{"formula": "Si(100)-(2×1), with one Cl on each dimer atom", "case": "etch step (*Si)2SiCl2 + HCl(g) → (*Si)SiCl3 + *SiH (HCl breaking the Si-Si back bond; once the site has reacted with 1 HCl), 1.18 nm² cell", "xc": "HSE06-D3(BJ)//r²SCAN+rVV10", "remark": "r2SCAN+rVV10 missed its lab check on barriers; includes the strain of a crowded layer", "forward activation barrier starting from the adsorbed reactant [eV]": 1.87, "ΔETS (relative to the separated reactants) [eV]": 1.68, "barrier height for the reverse reaction [eV]": 2.15, "overall activation barrier (maximum energy increase from any state to a subsequent one) [eV]": 1.87}
{"formula": "α-cristobalite SiO2(101) surface with 4.9 single silanols/nm²", "case": "etch step (*O)2Si(OH)2 + H2O(g) → (*O)Si(OH)3 + *OH (H2O breaking the Si-O back bond; once the site has reacted with 1 H2O), cell area 1.63 nm²", "xc": "rev-vdW-DF2//r²SCAN+rVV10", "remark": "r2SCAN+rVV10 missed its lab check on barriers; a higher saddle may lie on the way", "E(TS) − E(adsorbed reactants) [eV]": 1.34, "ΔETS vs. isolated reactants [eV]": 0.62, "backward barrier [eV]": 0.78}